Simulation summary

compound, symmetry, system, theory, remark, result
nickel monoaluminide, "Pm3̄m, No. 221", "randomly distributed Ar_Al substitutional defects, 6.1 per 100 lattice sites, or 12% of the Al sites", DFT (PBEsol), "the lattice partly rebuilt itself on relaxing; a cell changed shape, which a film might not allow", shortest Ar–Ar distance 2.70 angstrom; minimum Ar–Al nearest-neighbor distance 2.43 angstrom; minimum Ar–Ni nearest-neighbor distance 2.23 angstrom; shortest Al–Al distance 2.55 angstrom; minimum Al–Ni nearest-neighbor distance 2.22 angstrom; shortest Ni–Ni distance 2.28 angstrom
aluminium, "Fm3̄m, No. 225", "randomly distributed Ar_Al substitutional defects, 5.8 per 100 lattice sites", DFT (PBEsol), "the lattice partly rebuilt itself on relaxing; a cell changed shape, which a film might not allow", shortest Ar–Ar distance 2.78 angstrom; minimum Ar–Al nearest-neighbor distance 2.75 angstrom; shortest Al–Al distance 2.52 angstrom